Crystal  System  Theory  Remark  Shortest Pt_ads–Ru_surf bond distance [Å]
Pt(MeCp)Me3 adsorbed on bare RuAl(110)  adsorbed without dissociation, 1.00/nm²  rev-vdW-DF2  partly dissociated, with a bond stretched by over 18%; at best metastable, as a reacted form is lower in r2SCAN+rVV10  2.60